Within DFT-HSE06, a Co substitutional on Pt (Co(Pt)) (site 2 of 3) in La3Pt4 (space group #148) (1 in 16) is found to have an average DOS within approximately ±0.4 eV of the Fermi level of 0.382 states/eV per atom. CuHf4Ir3 (space group #25) was studied in optB88-vdW, where its average DOS within approximately ±0.4 eV of the Fermi level equals 0.622 states/eV per atom. Neutral H in an interstitial position (H(i)) in Ga3Sr2 (space group #63) (50-atom cell) was studied in DFT-HSE06, where its average DOS within approximately ±0.4 eV of the Fermi level equals 0.463 states/eV per atom. FePt2V (space group #123) was studied in DFT-r2SCAN (remark: doubtful), where its average DOS within approximately ±0.4 eV of the Fermi level equals 0.561 states/eV per atom, its electron spin polarization in an energy window around EF equals -67.52 % and its maximum local spin moment equals 3.117 Bohr magnetons. A neutral Ge antisite on the Ni site (Ge(Ni)) (13-fold site) in Ni2Ge (dinickel germanide) (space group #189) (27-atom cell) was studied in DFT (LDA), where its average DOS within approximately ±0.4 eV of the Fermi level equals 0.324 states/eV per atom. Within PBEsol+SOC, NpNi2Si2 (space group I4/mmm) is found to have an average DOS within approximately ±0.4 eV of the Fermi level of 1.488 states/eV per atom, a maximum local spin moment of 2.959 Bohr magnetons and a magnitude of the largest atomic orbital magnetic moment of 2.956 Bohr magnetons. Neutral H in an interstitial position (H(i)) in CuSn3Sr3 (space group #2) (28-atom cell) was studied in HSEsol, where its average DOS within approximately ±0.4 eV of the Fermi level equals 0.300 states/eV per atom. Hf3In6Rh4Sc3 (space group #38) was studied in r2SCAN+rVV10, where its average DOS within approximately ±0.4 eV of the Fermi level equals 0.522 states/eV per atom. Within r2SCAN+rVV10, Sc substituting for V in V (space group Im-3m) (1 in 32) is found to have an average DOS within approximately ±0.4 eV of the Fermi level of 1.571 states/eV per atom. Within TM, GeHf2 (space group #140) is found to have an average DOS within approximately ±0.4 eV of the Fermi level of 0.432 states/eV per atom. Within DFT-PBEsol, HfTiMnRu (space group F-43m) is found to have an average DOS within approximately ±0.4 eV of the Fermi level of 0.853 states/eV per atom, an electron spin polarization in an energy window around EF of -22.67 %, a maximum local spin moment of 0.429 Bohr magnetons, a MAE (positive for easy axis) of 0.000 meV/atom, a MAE per unit volume (positive for easy-axis anisotropy) of 0.000 MJ/m³ and an orbital moment m_orb of the most strongly magnetic element of 0.015 Bohr magnetons. Within DFT-HSE06, a neutral Sn antisite on the Bi site (Sn(Bi)) in Au2BiIn2Sn (space group #160) (24-atom cell) is found to have an average DOS within approximately ±0.4 eV of the Fermi level of 0.330 states/eV per atom. Within r2SCAN+SOC, a Ga substitutional on Ta (Ga(Ta)) (6-fold site) in epsilon-tantalum nitride (space group #189) (1 in 18) is found to have an average DOS within approximately ±0.4 eV of the Fermi level of 0.131 states/eV per atom. CsCl-type InRh was studied in DFT-r2SCAN, where its average DOS within approximately ±0.4 eV of the Fermi level equals 0.485 states/eV per atom. Within DFT-HSE06, a neutral Sb antisite on the Ir site (Sb(Ir)) in IrLaOSb (space group #129) (32-atom cell) is found to have an average DOS within approximately ±0.4 eV of the Fermi level of 0.187 states/eV per atom. An In substitutional on Sn (In(Sn)) in Ag2AuSn (space group #123) (1 in 8) was studied in OFR2, where its average DOS within approximately ±0.4 eV of the Fermi level equals 0.311 states/eV per atom.